wurtzite silicon carbide (started as wurtzite) was studied in GW (G0W0@r²SCAN), where its calculated band gap equals 3.30 eV. Experiment gives it a band gap of 3.2 eV (2H).